Task: estimate the r2SCAN meta-GGA result for LiCu$_{2}$BeAlTe$_{4}$ in Pnma.
Answer: bulk modulus 46 GPa

Task: estimate the r2SCAN meta-GGA result for Cr$_{2}$(TeO$_{3}$)$_{3}$ in P6$_{3}$/m.
Answer: bulk modulus 48 GPa

Task: estimate the r2SCAN meta-GGA result for LiPt$_{5}$Cu$_{3}$ in P$\bar{3}$1m.
Answer: bulk modulus 201 GPa

Task: estimate the r2SCAN meta-GGA result for MgZnSnO$_{4}$ in Imma.
Answer: bulk modulus 155 GPa

Task: estimate the r2SCAN meta-GGA result for Zr3Sn in Cmcm.
Answer: bulk modulus 98 GPa

As measured, ZrW2O8 (cubic, P213) has a bulk modulus of 72.5 GPa.
Task: estimate the r²SCAN+rVV10 result for zirconium tungstate in C2.
Answer: bulk modulus 86 GPa

Task: estimate the r2SCAN meta-GGA result for TiNi2Pt in Cmcm.
Answer: bulk modulus 227 GPa

Task: estimate the r2SCAN meta-GGA result for Ba$_{2}$Mg$_{17}$ in R$\bar{3}$m.
Answer: bulk modulus 32 GPa